{"formula": "Hf2Zr2N3", "sg": "No. 12", "xc": "r²SCAN", "redness a* less yellowness b*": -7.6}
{"formula": "La3Pd7Ge4", "sg": "No. 12", "xc": "r²SCAN", "redness a* less yellowness b*": -3.7}
{"formula": "CaPdBi", "sg": "No. 62", "xc": "r2SCAN+rVV10", "redness a* less yellowness b*": 2.0}
{"formula": "CaF2-type cobalt disilicide", "case": "wavelength: 633, thickness: 10", "xc": "GGA-PBEsol", "redness a* less yellowness b*": 13.4}
{"formula": "Nb5Bi", "sg": "No. 131", "xc": "r²SCAN", "redness a* less yellowness b*": -1.7}
{"formula": "Mn12Ge5", "sg": "I4/m", "case": "wavelength: 633, thickness: 10", "xc": "r²SCAN", "redness a* less yellowness b*": -6.6}
{"formula": "V7W", "sg": "No. 166", "xc": "r²SCAN", "redness a* less yellowness b*": -2.6}
{"formula": "Hf2ZnN", "sg": "Cmcm", "xc": "r²SCAN", "redness a* less yellowness b*": -3.4}
{"formula": "Co9Ge4B2", "sg": "I-42m", "xc": "r²SCAN", "redness a* less yellowness b*": -5.2}
{"formula": "Sc6SbSe5", "sg": "C2/m", "xc": "r²SCAN", "redness a* less yellowness b*": 20}
{"formula": "terbium monosulfide (TbS)", "sg": "No. 221", "case": "wavelength: 633, thickness: 10", "xc": "GGA-PBEsol", "redness a* less yellowness b*": 1.2}
{"formula": "Ho2MgSn2", "sg": "P4/mbm", "xc": "r2SCAN+rVV10", "redness a* less yellowness b*": -3.3}
{"formula": "Bi6TaO12", "sg": "No. 148", "xc": "r²SCAN", "redness a* less yellowness b*": 1.2}
{"formula": "ScTiN", "sg": "No. 26", "xc": "r²SCAN", "redness a* less yellowness b*": -2.9}
{"formula": "CaMgBi", "sg": "No. 139", "xc": "r2SCAN+rVV10", "redness a* less yellowness b*": 0.3}
{"formula": "CaNiIn4", "sg": "No. 63", "xc": "r2SCAN+rVV10", "redness a* less yellowness b*": -1.4}